Calculated properties

orthorhombic Al1 Cs2 K1 Sb2 (Ibam, orthorhombic)
functional: r2SCAN+rVV10
Vzz(Cs): -7.82 ×10²¹ V/m²
η of the EFG at Cs: 0.58
modulus of the cesium nuclear quadrupole coupling e²Qq/h: 0.648 MHz
max. NQR freq. (Cs): 0.134 MHz
Vzz(K): -2.77 ×10²¹ V/m²
η of the EFG at K: 0.85